Computed values

Calculations on the reaction Sn-O + HBr → Sn-Br + H-O of one molecule with one Sn-O bond in amorphous SnO2 (at one 1.98 Å bond picked for a low product, with the attacked Sn bonded to 6 O, and the leaving O to 2 Sn at an angle of 125° to the bond) with r²SCAN+rVV10 (remark: this method missed its lab check on reaction energies; a learned potential made the glass; other bonds change too; the search is unsure in glasses with a metal; the molecule falls apart with no barrier; includes a lasting rearrangement of the glass) yield a free energy of reaction (each gas at 1 bar, 25 °C) of 0.60 eV, a free energy of reaction (each gas at 1 bar, 400 °C) of 1.25 eV and a free energy of reaction (each gas at 1 bar, 900 °C) of 2.09 eV.
With HSE06 on r²SCAN geometries, we obtain for an O atom (bonded to 3 In and 1 Ga; 3.40 Å from the defect) at interstitial H (charge +1; as a hydroxyl; nearest metals In at 2.7 Å, In at 2.7 Å, In at 2.8 Å, Ga at 3.1 Å and In at 3.5 Å) in amorphous In-Ga oxide (In:Ga = 3:1) (remark: such values missed their lab check; a learned potential made the glass) a quadrupole coupling C_Q of ¹⁷O of 2.81 MHz.
With DFT-r2SCAN, we obtain for an O atom (bonded to 1 In, 1 Ga and 1 Zn; 3.42 Å from the defect) at an O vacancy holding one H (charge +1; as H on metal; the missing O was bonded to 1 Ga and 2 Zn; nearest metals Ga at 1.9 Å, Zn at 1.9 Å, Zn at 2.5 Å, Ga at 3.3 Å and Zn at 3.4 Å) in amorphous In-Ga-Zn oxide (In:Ga:Zn = 1:1:2) (remark: not checked against measurements; a learned potential made the glass; without the cell's charged background, about 0.2 eV higher per unit of positive charge; with the core hole its sign may differ) an initial-state O 1s binding-energy shift (relative to its element's mean in the defect-free film) of 0.36 eV and an initial-state O 1s binding-energy shift (relative to the same atom without the defect) of 0.14 eV.
Calculations on the first transition state in the aqueous cleavage of the Ge-O bond of GeH2(GeH3)-OH (a cluster model of germanium) by water (3 further explicit waters, in pure water, associative path; at this point: Ge-O forms and 2 H transfers) with ωB97M-V/SMD//B3LYP-D4 yield a Ge-O Wiberg bond order (bond to the leaving group) of 0.39, an intrinsic atomic orbital charge on the central Ge of 0.65 e, an intrinsic atomic orbital charge on the leaving O of -0.72 e and a Ge-O Wiberg bond order (forming bond) of 0.29.
Calculations on a SnS-type PbGeSSe monolayer with Ge and S on top and Pb and Se on the bottom (optimized after seeding polar displacements) with r²SCAN+rVV10 (remark: not checked against measurements; another form is lower than the polar one) yield a Pb-S distance (Pb with 5 neighbors) of 2.66 Å, a shortest Pb-Se distance (Pb with 5 neighbors) of 2.86 Å, a longest Pb-Se distance (Pb with 5 neighbors) of 3.22 Å, a shortest Ge-S distance (Ge with 5 neighbors) of 2.52 Å, a longest Ge-S distance (Ge with 5 neighbors) of 3.61 Å and a Ge-Se distance (Ge with 5 neighbors) of 2.53 Å.
Calculations on the ligand transfer Cl* + Sn(acac)2 → acac* + SnCl(acac), which hands acac to a top Zn atom (originally bonded to 4 Cl) on δ-ZnCl$_2$(100) surface (1.82 nm² supercell) with r²SCAN+rVV10 yield a zero-point correction to the adsorption energy before reaction of 0 eV.
With G0W0@ωB97X-D3(BJ)//ωB97X-D3(BJ), we obtain for gaseous W(CO)5(PMe3) (name: pentacarbonyl(trimethylphosphine)tungsten) (remark: not checked against measurements) a binding energy of occupied level 7 (counted from the highest, with levels of like energy grouped) of 14.3 eV, a binding energy of occupied level 8 (counted from the highest, with levels of like energy grouped) of 14.7 eV, a binding energy of occupied level 9 (counted from the highest, with levels of like energy grouped) of 14.9 eV, a binding energy of occupied level 10 (counted from the highest, with levels of like energy grouped) of 15.1 eV, a binding energy of occupied level 11 (counted from the highest, with levels of like energy grouped) of 15.2 eV and a binding energy of occupied level 12 (counted from the highest, with levels of like energy grouped) of 15.2 eV.
Calculations on PtCl₂(CO) + GeH₄ → PtH(GeH₃)Cl₂(CO) (gas phase, oxidative addition) with PBE0-D3(BJ) on a saddle from the learned potential OrbMol-v2 (remark: not checked against measurements; DFT didn't confirm this saddle) yield a transition-state electronic energy relative to the separated reactants (singlet path, step 2 of 2) of -94.3 kJ/mol.